Simulation summary

inward migration of S at the NiSi2(111) surface with Si termination, 2.0 S atoms/nm², from its most stable site on the surface to that up to 2.58 Å deep
functional: RPBE + harmonic transition-state theory on rescaled rev-vdW-DF2 geometries and vibrations
remark: not checked against measurements; the saddle leads to a state with a displaced host atom
log10 of the rate constant in s⁻¹ (200 °C): -29.3
log10 of the rate constant in s⁻¹ (300 °C): -22.0
log10 of the rate constant in s⁻¹ (400 °C): -16.9